Simulation summary

[PBEsol] Si3CSn2 (space group Cm): volume = 19.3 Å³/atom
[PET-MAD-S 1.6 (machine-learned potential)] ordered Ga₀.₅Al₀.₅P (space group R3m): volume = 20.4 Å³/atom
[MEAM (force field)] MnCo₂Ni (space group P3m1): volume = 11.3 Å³/atom
[PBEsol] Na₆BiP (space group P-6m2), 1 + 1 superlattice: volume = 26.7 Å³/atom